AcH<sub>2</sub> (actinium dihydride) (Fm-3m, #225), neutral hydrogen vacancy (V<sub>H</sub>), 48-atom supercell, H-rich conditions | PET-OMat-S (machine-learned potential) | E<sub>f</sub> 1.3 eV
GeSc<sub>2</sub>Te<sub>4</sub> (I-4m2, #119) | PBEsol | unit-cell edge length a 5.822 angstrom | lattice parameter c 11.53 angstrom
GaAlO<sub>3</sub> (R32, #155) | PBEsol | compression modulus 232 GPa
W4Re (R-3m), (0001) surface, 4.5 Å film | PBEsol | mean density of states in a window of roughly ±0.2 eV centred on E<sub>F</sub> 1.095 states/eV per atom
δ-WN (P-6m2), (11-20) surface, 8.6 Å film | MACE-MPA-0 (machine-learned potential) | surface energy per unit area 2.2 J/m^2
TiNbN<sub>2</sub> (I4<sub>1</sub>/amd, #141), (001) face, d<sub>slab</sub> = 6.4 Å | optB86b-vdW | mean density of states in a window of roughly ±0.2 eV centred on E<sub>F</sub> 0.523 states/eV per atom
Ca<sub>2</sub>NBr (calcium nitride bromide) (R-3m, #166), (11-20) face, d<sub>slab</sub> = 7.3 Å | HSE06@PBE | theoretical direct band gap 2.160 eV
Rb2S (Pnma), (010) surface, 7.6 Å film | PBE+D3 | electron affinity χ 0.6 eV
ZnSiAsBi (R3m), P substituting for As, 1 in 7 | PET-MAD-S 1.6 (machine-learned potential) | ΔE<sub>sub</sub> -0.1 eV
ordered W<sub>0.5</sub>Mo<sub>0.5</sub>Te<sub>2</sub> (Cm, #8), two-dimensional (2D) nanosheet, N = 4 layers | r2SCAN+D3(BJ) (remark: doubtful) | electron affinity χ 3.9 eV
ordered Sn<sub>0.5</sub>Si<sub>0.5</sub>C (P3m1, #156) | PBE | unit-cell edge length a 3.347 angstrom | lattice parameter c 11.04 angstrom
cubic Laves phase ScFe<sub>2</sub>, scandium-site magnesium (Mg<sub>Sc</sub>), 1-in-8 replacement | PBEsol | unit-cell edge length a 6.848 angstrom | avg. dopant–NN distance (16 neighbors) 2.862 angstrom | atomic volume change ΔΩ/Ω<sub>0</sub> -0.524 %
Ba<sub>6</sub>SiGeO<sub>10</sub> (I-42m, #121) | SCAN (remark: doubtful) | direction-averaged hole mass m<sub>h</sub> (harmonic mean) 1.185 mₑ
ordered Mg<sub>0.75</sub>Cd<sub>0.25</sub>O (Pm-3m, #221) | PBE+D3(BJ) (remark: doubtful: it includes the strain energy of another functional's geometry) | mixing enthalpy with respect to Fm-3m MgO and Fm-3m CdO 132.3 meV/atom
NbMoS<sub>4</sub> (P-6m2, #187), neutral sulfur vacancy (V<sub>S</sub>) (next to 3 Nb), cell size N<sub>atoms</sub> = 24 | GFN1-xTB (tight binding) | mean density of states in a window of roughly ±0.4 eV centred on E<sub>F</sub> 0.439 states/eV per atom
wurtzite gallium monoarsenide (P6<sub>3</sub>mc, #186), (11-20) face, d<sub>slab</sub> = 12.2 Å | PBE | surface energy per unit area 0.5 J/m^2 [experiment: GaAs (zinc-blende, F-43m): surface energy 0.86 J/m² ((110) face)]